1. Ag11 Cu1 Ti4 (space group Pm-3m): PBEsol (remark: doubtful: the cell and its end members may not have kept one structure) enthalpy of mixing ΔH_mix from the Fm-3m end members TiCu3 and TiAg3 18.52 meV atom⁻¹